First-principles data

At the DFT (PBEsol) level, face-centered cubic metallic lead shows a lattice constant a of 4.943 angstrom, a theoretical density of 11.39 g/cc, a mean distance to the closest neighbouring atom of 3.496 angstrom and a Pb–neighbour distance averaged over the 12 closest atoms of 3.496 angstrom. As measured, it has a = 4.95 Å (298 K, bulk) and a density of 11340 kg/m³, or 11.34 g/cm³ (sheet).